We ran HSE06 on an O vacancy close to the o-HfO₂(100)/a-SiO₂ heterointerface (depth 5.8 Å in o-HfO₂ (from interface 1), 3-fold Hf-coordinated site) (remark: one site in one model; shallow levels aren't counted) and found that its stable charge with the Fermi level at the VBM of orthorhombic HfO2 is 2 e and its stable charge with the Fermi level at the CBM of orthorhombic HfO2 is -2 e.
When S on C's site next to interstitial H in 4H-SiC in P63mc (in its lowest form at each charge) is calculated with r2SCAN (remark: not checked against measurements), the relaxation volume (charge +1, Fermi level at the valence band top) is 12.5 Å³, the relaxation volume (charge +1, Fermi level at the conduction band bottom) is 12.8 Å³, the slope of the formation energy with tensile biaxial strain in the (001) plane (charge +1, Fermi level at the valence band top) is -345 meV/%, the slope of the formation energy with tensile strain under uniaxial stress along [100] (charge +1, Fermi level at the valence band top, minimum over orientations) is -140 meV/% and the slope of the formation energy with tensile strain under uniaxial stress along [100] (charge +1, Fermi level at the valence band top, maximum over orientations) is -135 meV/%.
When intermediate II of the aqueous-phase cleavage of Hf–O in Hf(OH)₃–OHf(OH)₃ (HfO₂ cluster) by HF₂⁻ together with NH₄⁺ (3 further explicit waters, etchant at 1 mol/L, its parts already together, a path on which the metal first binds the new group; at this point: with the bond whole and a new group other than water on the metal) is calculated with ωB97M-V/SMD//B3LYP-D4, the Hf-O Wiberg bond order (bond to the leaving group) is 0.43, the intrinsic atomic orbital charge on the central Hf is 1.75 e and the intrinsic atomic orbital charge on the leaving O is -0.81 e.
When a C atom (bonded to H, 2 C and Ru, and to Hf of the surface) of intact adsorbed Ru(EtCp)2 on F/a-HfO₂ at 6.7 F atoms nm⁻² (adsorbate coverage of 0.84 per nm²) is calculated with r2SCAN ΔSCF on r2SCAN+rVV10 geometries (remark: its lab check passed, but had no case like this; one small patch, and a learned potential made the glass; the surface is metastable, as it has a lower form), the core-level C 1s binding energy (from the vacuum level of the adsorbate-free surface, calibrated to one measured line) is 290.15 eV.
We ran HSE06 on Ge on the Si site complexed with a Si vacancy defect in α-quartz O₂Si in P3₂21, trigonal (lowest-energy configuration for each charge state) (remark: depends on the cell's size; not checked against measurements) and found that its relaxation volume (charge -1, Fermi level at the valence band top) is -61.0 Å³ and its relaxation volume (charge -1, Fermi level at the conduction band bottom) is -77.8 Å³.
We ran rev-vdW-DF2 on the reaction Co(tmeda)Cl2(g) + 5/3 AlI3(g) → CoAl(s) + 2/3 AlCl3(g) + 1/2 C2H4(g) + 2 HCN(g) + 5/2 I2(g) + 3 CH4(g) (tmeda: tetramethylethylenediamine) (remark: this method missed its lab check, putting depositions too far uphill) and found that its electronic reaction energy is 3.80 eV, its reaction free energy with each gas at 1 bar (200 °C) is -0.89 eV, its reaction free energy with each gas at 1 bar (300 °C) is -1.75 eV and its reaction free energy with each gas at 1 bar (400 °C) is -2.60 eV.
When a Cl atom (bonded to Ga of the surface) of reacted Si2Cl6 (split into Cl4Si2 (on Ga and N) and 2 × Cl (on Ga)) on bare GaN(10-10) (coverage 1.01 per nm²) is calculated with r2SCAN on r2SCAN+rVV10 geometries (remark: other products may be lower), the Bader charge of Cl (ground state) is -0.64 e, the Bader charge of Cl (with the core hole, counting its charge) is 0.07 e and the adsorbate's gain of Bader electrons with the core hole (which overstates the charge transfer) is 0.25.
We ran r2SCAN+rVV10 on the Re_2 cluster on a 1T-PtSe₂ monolayer (lowest-energy 3D or upright configuration) and found that its shortest Re-Re distance within the cluster is 2.17 Å, its shortest distance to a surface Se atom is 2.45 Å, its net Bader charge on the cluster is 0.51 e, its net Hirshfeld spin moment on the cluster is 2.1 μB and its adhesion energy against the free cluster frozen in this shape (positive if bound) is 3.51 eV.
We ran BEEF-vdW on rescaled rev-vdW-DF2 geometries on the RuAl(110) slab with one Ta atom substituted at the Al site 4.2 Å below its Al/Ru-terminated surface (remark: the same calculation in rev-vdW-DF2 missed its lab check on pure metals) and found that its substitution energy (Ta taken from solid Ta, Al returned to solid Al) is -0.40 eV.
We ran transition-state theory with Eckart tunneling on ωB97M-V//ωB97X-D3(BJ) on gas-phase abstraction from IrCl(CO)₃ by SiH₃ to form Ir(CO)₃ and SiH₃Cl (remark: not checked against measurements; in ωB97M-V at 300 °C it's limited by collisions, so only an upper bound; overstated, as the saddle lies below the reactants; strong spin-orbit coupling is left out) and found that its log10 of the rate constant in cm³ molecule⁻¹ s⁻¹ (100 °C, high-pressure limit) is -9.4, its log10 of the rate constant in cm³ molecule⁻¹ s⁻¹ (200 °C, high-pressure limit) is -9.3, its log10 of the rate constant in cm³ molecule⁻¹ s⁻¹ (300 °C, high-pressure limit) is -9.5 and its log10 of the rate constant in cm³ molecule⁻¹ s⁻¹ (400 °C, high-pressure limit) is -9.9.
When an In atom (bonded to 6 O; to 5 O without the defect; 2.69 Å from the defect) at interstitial H (charge -1; as a hydroxyl; nearest metals In at 2.7 Å, In at 2.9 Å, Ga at 3.1 Å, Ga at 3.2 Å and In at 3.2 Å) in amorphous In-Ga-Zn-O (In:Ga:Zn = 1:2:1) is calculated with r2SCAN (remark: not checked against measurements; a learned potential made the glass; metals trap two of the electrons, and in HSE06 such forms are almost never as stable as charge +1; includes a lasting rearrangement of the glass; without the cell's charged background, about 0.2 eV higher per unit of positive charge; with the core hole its sign may differ), the initial-state In 1s binding-energy shift (relative to its element's mean in the defect-free film) is 0.08 eV and the initial-state In 1s binding-energy shift (relative to the same atom without the defect) is -0.27 eV.
We ran r2SCAN on an O atom (of a hydroxyl; neighbours Ga at 1.85 Å (which has 4 O), Zn at 2.00 Å (4 O), Zn at 2.32 Å (5 O); H at 1.002 Å; 1.0 Å from the defect) at interstitial H (charge +1; as a hydroxyl; nearest metals Zn at 2.2 Å, Ga at 2.5 Å, Zn at 2.5 Å, Zn at 2.9 Å and Ga at 3.0 Å) in Ga-Zn-O in the amorphous phase (Ga:Zn at. ratio 1:2) (remark: such values missed their lab check; a learned potential made the glass; the sign means little, as η is near 1) and found that its quadrupole coupling C_Q of ¹⁷O is 4.77 MHz and its field-gradient asymmetry η is 0.95.
When the band of the umbrella of CH3 bonded to N (mixed with the antisymmetric deformation of CH3 bonded to N; 3 modes per cell) at the reacting site before the step NMe2* + H* → HNMe2 (earlier: HNMe2 dissociates at a bond to H) on clean Ir(111) (A_cell = 1.0 nm²) is calculated with r2SCAN+rVV10 (remark: not checked against measurements), the infrared intensity (per cell, field normal to the surface) is 1.6 km/mol.
We ran HSE06 on a near-interface oxygen interstitial in SiO₂/4H-SiC(11̄00) (in a-SiO₂, 0.1 Å from interface 2, nearest neighbours 3 Si (q = +2) and 2 Si (q = -2), EF at the top of the 4H-SiC valence band, vs. O₂ molecules) (remark: one site in one model; includes a wider rearrangement of the stack; the defect moves or rebonds away from this site; its depth differs with its charge; not checked against measurements) and found that its formation energy (charge +2) is -3.30 eV.
We ran ωB97X-D3(BJ) on SiBr₄ + SiHCl₃ → SiBr₃SiCl₃ + HBr (silylation, gas phase) and found that its Si-Si distance (new bond in the first product) is 2.30 Å, its Si-Si Mayer bond order (new bond in the first product) is 0.90, its Hirshfeld charge on the Si at the reaction site in the first product is 0.18 e, its H-Br distance (new bond in the second product) is 1.42 Å and its H-Br Mayer bond order (new bond in the second product) is 0.99.
We ran rev-vdW-DF2 on the reaction HfHF* → HfF* + H* on Hf/N-terminated HfN(100) and found that its Hf-H distance in the transition state (breaking bond) is 3.37 Å, its magnitude of the transition state's imaginary frequency (rigid slab) is 326 cm-1, its net Bader charge on the adsorbate in the transition state is -0.54 e and its zero-point correction to the forward barrier is -0.06 eV.
We ran r2SCAN ΔSCF on the nearest metal to an H on metal at an O vacancy holding one H (charge +1) in amorphous In-Ga-Zn-O (In:Ga:Zn = 1:1:4) (remark: not checked against measurements; a learned potential made the glass; some sites include a lasting rearrangement of the glass) and found that its scatter (1σ) of the core-level Ga 2p binding-energy shift (over 8 sites where that is Ga) is 0.18 eV and its scatter (1σ) of the core-level Zn 2p binding-energy shift (over 9 sites where that is Zn) is 0.27 eV.
When Sb migration by the vacancy mechanism in WSi2 in I4/mmm (on Si's site, paired with a vacancy of Si) is calculated with r2SCAN (remark: not checked against measurements; may not be converged with the cell's size), the solute-vacancy binding energy (positive if they attract) is 1.11 eV.
When the band of the C-C stretch of CH bonded to two C and Ru (the lower in wavenumber of 2 such; one mode per cell) at the reacting site after the step Si-H* + RuCp2 → Si-Ru(C5H5)* + CpH on H-saturated Si(100)-2×1 (two H per dimer, one on each Si) (A_cell = 1.2 nm²) is calculated with rev-vdW-DF2 (remark: the product may have lower forms), the harmonic wavenumber is 1096 cm-1.
When In_2/TaC(100) (clean surface) (most favorable adsorption geometry found, cluster unreacted with the surface) is calculated with RPBE (remark: the same calculation in r2SCAN+rVV10 missed its lab check), the binding energy per atom against isolated adatoms (positive if bound) is 0.24 eV, the energy to detach one atom as an isolated adatom is 0.48 eV and the binding energy per atom against free atoms (positive if bound) is 1.94 eV.
We ran r2SCAN+rVV10 on fluorinated MgO(111) holding 13.1 bridging F and 2.2 adsorbed HF, both per nm² (A = 0.92 nm² per surface cell) (remark: from a provisional projection) and found that its mean F-H ICOHP (added F bonded to 1 H) is -9.34 eV and its mean F-H bond order ICOBI (added F bonded to 1 H) is 0.66.
We ran rev-vdW-DF2 on Al(CH₃)₃ adsorbed on Mo(110) with an Al precoverage of 14.3 nm⁻² (lateral cell area: 1.12 nm²) (remark: this method missed its lab check on clean surfaces; an adsorbed state may be short-lived) and found that its adsorption energy (negative if bound) is -0.65 eV and its change in adsorption energy from the clean surface (positive if weaker) is 1.21 eV.
When SiH₂I₂ on (2×1) Si₀.₅Ge₀.₅(100) with the dimer dangling bonds saturated by chlorine, one Cl per dimer atom (molecular adsorbate, areal density 0.82 nm⁻²) is calculated with r2SCAN+rVV10 (remark: one random arrangement of the alloy; at best metastable, as a reacted form is lower in r2SCAN+rVV10), the deformation energy of the surface is 0.00 eV, the deformation energy of the adsorbate is 0.00 eV, the interaction energy of the deformed adsorbate and surface is -0.33 eV, the nonlocal dispersion term of the adsorption energy is -0.24 eV, the zero-point energy change on adsorption is 0.01 eV and the highest harmonic wavenumber of the adsorbate is 2264 cm-1.
When Ag on the Si site in β-N₄Si₃ (spin-3/2 center with charge 0, near-Cs symmetry) is calculated with PBEsol on HSE06 geometries, the net spin on all the Ag atoms is 0.68 electrons, the net spin on all the N atoms is 2.21 electrons and the net spin on all the Si atoms is 0.12 electrons.
We ran PBEsol ΔSCF on r2SCAN+rVV10 geometries on an N atom (in C8H25N4Ti; bonded to H, 2 C and Ti; donating an H bond to O) of reacted Ti(NMe2)4 (turned into C8H25N4Ti (with H from the slab, on O)) on hydroxylated anatase TiO₂(001) surface (4.7 terminal OH/nm²) (adsorbate coverage of 0.78 per nm²) (remark: not checked against measurements; the real surface's full reconstruction is left out; other products may be lower) and found that its core-level N 1s binding-energy shift (relative to N bonded to 2 C and Ti in gaseous Ti(NMe2)4) is 2.63 eV.
We ran DLPNO-CCSD(T)/CBS//B3LYP-D4 plus ωB97M-V/SMD solvation on Si-N bond scission by aqueous HF in Si(NH₂)₂(OH)-NHSiH₃ (a model cluster for Si3N4) (no added explicit waters, c(etchant) = 1 mol dm⁻³, via an associative pathway) (remark: this method missed its lab check; probably overstates the barrier, as another protonated group would leave first; ωB97M-V's Si-N barriers are far below those from measured etch rates) and found that its Gibbs energy barrier at 25 °C (largest rise from the reactants or any minimum reached first) is 118.7 kJ/mol and its log10 of the Eyring rate per bond in s⁻¹ (25 °C, 1 mol/L of etchant) is -8.0.
We ran r2SCAN on a P self-interstitial in zinc-blende InP (charge +3, Td symmetry, local vibrational mode: the highest of 2 found about its light atoms, 3-fold degenerate, in a phonon gap) (remark: its lab check passed, but had no case like this; further local modes may be missing; may depend on the cell's size and k-points) and found that its harmonic wavenumber is 262 cm-1 and its harmonic wavenumber (from the fewer displacements used to compare functionals) is 264 cm-1.
We ran optB88-vdW//rev-vdW-DF2 on the AlH₂I* → AlH₂* + I* step on the (101) face of Al/Cu-terminated θ-CuAl₂ (remark: the same calculation in rev-vdW-DF2 missed its lab check; the saddle has no imaginary mode on a rigid slab) and found that its activation barrier from the adsorbed reactant is 0.04 eV and its energy of the transition state relative to the gas-phase reactant is -1.54 eV.
When the reaction Ru(Me-amd)2(CO)2* → Ru(CH3NC(CH3)NCH2)(Me-amd)(CO)2* + H* on Ru(0001) precovered with 4.4 C2H5 per nm² (1.59 nm² cell, Me-amd: N,N'-dimethylacetamidinate) is calculated with optB88-vdW//rev-vdW-DF2 (remark: the same calculation in rev-vdW-DF2 missed its lab check on clean surfaces' barriers; the layer rearranges into a higher form than its reference, and a lower one may exist; the search may have missed a lower arrangement of the layer; it binds differently on the clean surface), the energy of the transition state less that on the clean surface, both relative to the gas is 2.54 eV.
We ran G0W0@ωB97X-D3(BJ)//ωB97X-D3(BJ) on gaseous BF2Cl (name: chlorodifluoroborane) and found that its binding energy of occupied level 1 (counted from the highest, with levels of like energy grouped) is 13.0 eV, its binding energy of occupied level 2 (counted from the highest, with levels of like energy grouped) is 13.3 eV, its binding energy of occupied level 3 (counted from the highest, with levels of like energy grouped) is 15.3 eV, its binding energy of occupied level 4 (counted from the highest, with levels of like energy grouped) is 16.5 eV, its binding energy of occupied level 5 (counted from the highest, with levels of like energy grouped) is 18.2 eV and its binding energy of occupied level 6 (counted from the highest, with levels of like energy grouped) is 18.4 eV.
We ran PBEsol on HSE06 geometries on Ge on the Y site complexed with N on the O site in cubic O₃Y₂ (charge +3, spin 1/2, on the Y site with 6 O at a mean 2.28 Å, about C1 symmetry, nucleus: Y with 5 O at 2.16 to 2.28 Å, 3.27 Å from the atom with the most spin) (remark: the isotropic part lacks core polarization) and found that its isotropic ⁸⁹Y hyperfine coupling a is -0.82 MHz and its axial ⁸⁹Y hyperfine coupling b (A∥ = a + 2b) is -0.37 MHz.
When an O atom (neighbours Ga at 1.82 Å (which has 4 O), Ga at 1.86 Å (5 O), Ga at 2.10 Å (5 O); 2.21 Å from the defect) at an O vacancy (charge +2; the missing O was bonded to 3 Ga; nearest metals Ga at 2.0 Å, Ga at 2.0 Å, Ga at 2.3 Å, Ga at 2.8 Å and Ga at 3.0 Å) in In-Ga-O in the amorphous phase (In:Ga at. ratio 1:5) is calculated with HSE06 on r2SCAN geometries (remark: such values missed their lab check; a learned potential made the glass), the quadrupole coupling C_Q of ¹⁷O is 5.53 MHz and the field-gradient asymmetry η is 0.57.